DFT results

Crystal & Symmetry & System & Theory & Valence band maximum below the vacuum level [eV] & measured \\
\hline
MgZnBr4 & - & sheet & HSE03 & 7.82 & - \\
GeO$_2$ & - & film, in (0001) orientation,, thickness ≈ 10 Å, Se substituted for the outermost O & r2SCAN+D3(BJ) & 5.58 & - \\
(100)-oriented tetragonal WO$_3$ surface & P4/ncc & slab thickness = 5.3 Å & DFT-PBEsol & 8.41 & - \\
hafnium zirconium oxide HfZrO$_4$ & Pc & (010)-oriented surface, slab thickness = 5.2 Å & DFT-PBEsol & 7.33 & - \\
osmium selenide OsSe$_2$ & Pa-3 & (001)-oriented surface, slab thickness = 5.9 Å & PW91 & 4.76 & - \\
(100)-oriented TiSiO$_4$ surface & C2/m & slab thickness = 13.3 Å & DFT-PBEsol & 5.82 & - \\
potassium aluminum fluoride KAlF$_4$ & I-4m2 & (100)-oriented surface, slab thickness = 14.6 Å & DFT (LDA) & 9.22 & - \\
m-GaTe & - & two-dimensional structure, 2-layer-thick film & r2SCAN+D3(BJ) & 5.05 & GaTe (C2/m): ionisation energy 4.95 eV \\